{"compound": "HCl/Si(100) at a coverage of 0.8 HCl per nm² (starting from the clean p(2×2) buckled-dimer surface)", "system": "recoil ejection of SiCl from the surface, kick along the outward normal to the group SiCl as a whole, which has 3 Si-Si bonds to the surface and whose Si lies 1.94 Å below the highest atom, 1.18 nm² cell at 0 K, one trajectory after a recoil of 9.184 eV", "method": "r²SCAN molecular dynamics", "greatest force pulling the SiCl back [eV/Å]": 4.51, "rise of the SiCl at the greatest force [Å]": 1.09, "angle of its flight from the normal (as the SiCl comes clear) [degrees]": 64, "kinetic energy of its lateral motion (as the SiCl comes clear) [eV]": 0.56, "kinetic energy of its rotation and vibration (as the SiCl comes clear) [eV]": 0.29, "kinetic energy of the slab (as the SiCl comes clear) [eV]": 0.95}